DFT results

## Co-for-Si substitution at the Σ5 (310)[001] STGB of fluorite NiSi2, one solute atom per 0.92 nm²
GGA-PBEsol results
remark: not checked against measurements; a lower, rearranged form isn't counted; the fracture surfaces are metastable; the cut leaves faces that lie above the crystal's plain ones
change in Griffith work of interfacial separation per solute atom (Rice-Wang, negative if embrittling), solute kept at the site where cleavage finds it: 1.03 eV

## amorphous phase of In-Ga-Zn-O with 3:2:1 cation stoichiometry, O atom (bonded to 3 In; to 4 In without the defect; 2.40 Å from the defect) at an O vacancy holding two H (charge +2; as one H on metal and a hydroxyl; the missing O was bonded to 2 In, 1 Ga and 1 Zn; nearest metals Zn at 1.8 Å, Ga at 1.9 Å, In at 2.8 Å, In at 2.8 Å and In at 3.2 Å)
r²SCAN results
remark: not checked against measurements; a learned potential made the glass; without the cell's charged background, about 0.2 eV higher per unit of positive charge; with the core hole its sign may differ
initial-state ΔBE(O 1s) vs. the O mean in the defect-free film: 0.10 eV
initial-state contribution to the O 1s binding energy shift, referenced to the same atom with no defect present: 0.34 eV

## bare β-Ga2O3(010), Si atom (in H5Si2; bonded to 3 H and Si) of reacted Si2H6 (split into H5Si2 (on O) and H (on Ga)), coverage 0.73 per nm²
PBEsol ΔSCF on r²SCAN+rVV10 geometries results
remark: its lab check passed, but had no case like this; the surface is metastable, as it has a lower form; other products may be lower
E_B(Si 2p3/2) (adsorbate-free surface E_vac = 0, calibrated to one experimental line): 106.75 eV

## tantalum mononitride (P-6m2, No. 187), (10-10) cleavage with Cl replacing N atoms at the fracture plane, WC-type structure, 2.95 Cl per nm² or 1 per 4 primitive cells of the plane, neutral cell, cut between atomic planes 1.70 Å apart, with N outermost on one side and Ta on the other
r²SCAN results
remark: not checked against measurements; r2SCAN probably overstates the clean faces' magnetism
change in unrelaxed cleavage energy per Cl atom with respect to the pristine crystal: -5.17 eV
σ_max of the rigid traction–separation curve: 50.3 GPa
change in peak cohesive stress (σ_max − σ_max,pure)/σ_max,pure: -20.1 %

## single Hf atom adsorbed on TiN(111) with a complete O overlayer at the bulk-continuation N sites
r²SCAN+rVV10 results
remark: an idealized termination
shortest adatom–O bond length at the saddle point of the hop with the lowest activation energy: 1.95 Å
height above the topmost atom of the clean surface at the saddle point of the lowest-barrier hop: 1.19 Å
q_Bader at the saddle point of the easiest hop: 2.03 e
abs(μ_spin) on the adatom (Hirshfeld, easiest-hop saddle): 0.57 Bohr magnetons

## Zr (P63/mmc), Mg on Zr's site at the prismatic ⟨a⟩ edge dislocation, Burgers vector 1/3⟨11-20⟩, line along [0001], glide plane (1-100), one defect per 10.2 Å of line
GGA-PBEsol results
d_NN(Mg) in the bulk: 3.14 Å
Löwdin charge of Mg in the bulk: 1.15 e

## the gas-phase oxidative addition MoCp(CO)(NO) + HBr → MoHCpBr(CO)(NO)
ωB97X-D3(BJ) results
length of the bromine–hydrogen bond that reacts in the second reactant: 1.42 Å
MBO of the reacting Br–H bond in reactant 2: 0.99
Br Hirshfeld charge (reactant 2): -0.10 e

## bare Mo(110), Cl atom (bonded to Si) of intact adsorbed SiMeCl3, coverage 0.89 per nm²
r²SCAN on r²SCAN+rVV10 geometries results
remark: at best metastable, as a reacted form is lower; the hole is probably overscreened in this small cell; a charge-transfer final state, so the main line may lie higher
Bader charge of Cl with the core hole (hole charge included): -0.10 e
increase in the adsorbate's Bader electron population with the core hole (an overestimate of the charge transfer): 0.68

## fluorinated hexagonal La2O3(0001), with 15.0 F per nm², band of the symmetric La-F stretch of F bonded to two La (mixed with the antisymmetric La-F stretch of F bonded to four La; antisymmetric La-F stretch of F bonded to three La; one mode per cell), 1.2 nm² cell
GGA-PBEsol results
remark: one of several forms of this termination
average bond length for the stretching mode: 2.310 Å

## Pd2Al3 (P-3m1, No. 164), cleavage fracture on (10-10) planes, D513 structure, cut between atomic planes 1.22 Å apart, with Al outermost on one side and Pd and Al on the other
PBEsol on rescaled r²SCAN geometries results
remark: not checked against measurements
ideal work of separation to form two surfaces relaxed with (1×1) periodicity: 3.23 J m-2
rigid decohesion energy (sum over both surfaces, no relaxation): 3.47 J m-2
σ_max of the rigid traction–separation curve (estimated at the r²SCAN peak position): 20.4 GPa

## cubic BN (F-43m) with Se on 1.56% of the N sites (1.3×10²¹ cm⁻³), periodic array of neutral dopants, at the undoped r2SCAN lattice, no spin-orbit coupling
LAK on r²SCAN geometries results
remark: not checked against measurements
dopant-induced shift of the lowest CBM sublevel: -0.305 eV
spectral weight (split conduction band edge, lowest level): 32 %
energy of the second-lowest split conduction-band-edge level in the doped crystal relative to the undoped edge: -0.077 eV
Bloch spectral weight of the next-to-lowest level of the split CB edge: 66 %

## amorphous In-Zn-O with In:Zn = 5:1, In atom (bonded to 5 O; 2.91 Å from the defect) at interstitial H (charge -1; as H on metal; nearest metals In at 1.9 Å, In at 2.0 Å, In at 2.9 Å, In at 3.1 Å and In at 3.3 Å)
r²SCAN results
remark: not checked against measurements; a learned potential made the glass; usually not the lowest form at this charge; includes a lasting rearrangement of the glass; without the cell's charged background, about 0.2 eV higher per unit of positive charge; with the core hole its sign may differ
initial-state ΔBE(In 1s) vs. the In mean in the defect-free film: -0.18 eV
initial-state contribution to the In 1s binding energy shift, referenced to the same atom with no defect present: 0.15 eV

## rutile GeO2 (P42/mnm), Mo migration by the interstitial mechanism, path: the lowest for long-range travel along one line, charge +2
r²SCAN results
remark: a rival form or path lies close; not checked against measurements
volume of migration, defined as +∂E_m/∂p: -4.3 Å3

## bilayer WSSe along the AbA BcB → AbA CaC sliding path (bottom layer S-W-Se, top layer Se-W-S, read upward), at -4% biaxial strain, sites lettered from the bottom, anions in capitals
optB86b-vdW results
remark: not checked against measurements
fixed lattice constant (a = (1 + ε)a_monolayer at the applied strain ε): 3.102 Å
change in the electrostatic potential rise from the vacuum below to the vacuum above: 41.3 mV
switchable vertical polarization in 2D (half the absolute difference in areal dipole density between the two states): 0.183 pC/m
monolayer C11^2D: 188.8 N/m
monolayer C12^2D: 34.9 N/m

## O_i in a-Ga-Zn-O (Ga:Zn = 1:2), at a site where it rests at charge 0 as a peroxide ion, with O bonded to Ga at 1.97 Å, Zn at 2.29 Å, and O bonded to Zn at 2.05 Å, Ga at 2.11 Å, Zn at 2.21 Å, Fermi level at the conduction band minimum, against ½O2
DD-PBE0 results
remark: a learned potential made the glass; not checked against measurements, and a related check on crystals missed; one site in one model
defect formation energy E^f[X^q] for q = 0: 0.50 eV
defect formation energy E^f[X^q] for q = -2: -2.78 eV

## (SH + H)/Ge(100)-(2×1) (one pair per dimer, all SH on one side of the row), Cl atom (in Cl3Hf; bonded to Hf; Cl-Hf 2.38 Å; one of 2 alike) of the adsorbed product of the step S-H* + HfCl4 → S-HfCl3* + HCl, coverage 0.78 per nm²
HSE06 ΔSCF on r²SCAN+rVV10 geometries results
remark: not checked against measurements; the product may have lower forms
Cl 2p3/2 core-electron binding energy shift (ΔCEBE) relative to Cl bound to Hf in an isolated HfCl4 molecule: -2.56 eV

## 4H-carborundum, defect pair of F incorporated on the C sublattice and vanadium incorporated on the Si sublattice, 4H polytype, charge -1, spin 3/2, on the hexagonal site of Si and the quasi-cubic site of C, about Cs symmetry, nucleus: V with 1 F at 1.97 Å and 3 C at 2.04 to 2.13 Å, part of the defect and with the most spin
r²SCAN on HSE06 geometries results
N↑ − N↓ in the atom's Voronoi cell: 2.171 electrons

## amorphous HfO2 with 6.7 OH per nm², surface Hf atom (bonded to 6 O, and to O of the adsorbate; 1.5 Å below the adsorbate-free surface's top heavy atom) beside intact adsorbed HCHO, coverage 0.84 per nm²
HSE06 ΔSCF on r²SCAN+rVV10 geometries results
remark: its lab check passed, but had no case like this; one small patch, and a learned potential made the glass; its calibration, in a metal, may not carry over; at best metastable, as a reacted form is lower; a bond of the surface opens; less sure for a transition metal in a compound
E_B(Hf 4f7/2) (adsorbate-free surface E_vac = 0, calibrated to one experimental line): 21.45 eV

## acid hydrolysis of the B-O bond in B(OH)2-OSi(OH)3 (a borosilicate glass cluster model) with H3O⁺ in aqueous solution, 4 further explicit waters, etchant at 1 mol/L, associative path
LC-ωPBE-D3(BJ)/SMD//B3LYP-D4 results
remark: this method missed its lab check; in ωB97M-V/SMD it lies below a neighboring minimum, so is no barrier from that side; probably too high, as the hydronium must stay beside the bond
TS2 free energy referenced to the free reactants (H-transfer step, T = 25 °C): 60.1 kJ mol⁻¹

## pair of neutral Re and Tl atoms in vacuum, lowest electronic state found, relative to the separate atoms
scalar-relativistic ωB97M-V results
remark: not checked against measurements; lacks spin-orbit coupling, which matters here
interatomic potential energy U(r) at r = 1.2 Å: 143.7 eV
interatomic potential energy U(r) at r = 1.3 Å: 95.28 eV
interatomic potential energy U(r) at r = 1.4 Å: 63.99 eV
interatomic potential energy U(r) at r = 1.5 Å: 42.97 eV
interatomic potential energy U(r) at r = 1.6 Å: 28.66 eV
interatomic potential energy U(r) at r = 1.8 Å: 12.33 eV

## In2O3 (amorphous), In atom (neighbours O at 2.01, 2.10, 2.15, 2.22 and 2.51 Å; nearest metal In at 3.15 Å; 2.44 Å from the defect) at an O vacancy (charge +2; the missing O was bonded to 3 In; nearest metals In at 2.1 Å, In at 2.2 Å, In at 2.4 Å, In at 2.8 Å and In at 3.3 Å)
LAK on r²SCAN geometries results
remark: such values missed their lab check, which had only other elements; a learned potential made the glass
¹¹⁵In NQCC (C_Q): -338 MHz
η_Q: 0.69

## cobalt metal (P6_3/mmc, No. 194), freestanding 2.98-nm-thick (10-10)-oriented thin film, 28 atomic layers, both faces Co-terminated and cut 0.71 Å above the next layer, 300 K, current along [0001]
r²SCAN on rescaled PBEsol geometries results
remark: not checked against measurements; a lower magnetic state may have been missed
Sharvin conductance per unit width: 42.0 G₀/nm
Sharvin conductance per unit area: 1.08 ×10¹⁵ S/m²
Sharvin conductance per unit area relative to the bulk value: 0.794
fraction of bulk conductivity at the same constant scattering time: 0.739
majority-spin ballistic conductance fraction G_maj/(G_maj + G_min): 39 %

## a C dangling bond (backed by three C) with added H near the interface of SiO2 on diamond(111), 0.9 Å into the diamond from interface 2
r²SCAN results
remark: one site in one model; a lower structure may be missing; not checked against measurements
energy required to remove the H atom to a free neutral atom at fixed defect charge 0: 4.45 eV
binding energy (positive if bound) relative to a free H atom (Fermi level at the VBM of diamond): 4.45 eV
binding energy (positive if bound) relative to a free H atom (Fermi level at mid-gap of diamond): 4.45 eV
binding energy (positive if bound) relative to a free H atom (Fermi level at the CBM of diamond): 2.76 eV

## RuH2(PF3)4 adsorbed on Ru(0001) precovered with 1.9 PF3 per nm², 1.59 nm² cell
RPBE//rev-vdW-DF2 results
remark: the same calculation in rev-vdW-DF2 missed its lab check on clean surfaces; an adsorbed state may be short-lived; it may split as it lands
surface binding energy of the adsorbate, E_b (negative if bound): 0.81 eV